Calculated properties

Formula	Space group	Functional	Energy of formation [eV/atom]
PtTi3Hf2	R-3m, no. 166	MS-B86bl	-0.47
RhZrLiGe	F-43m, no. 216	WC	-0.78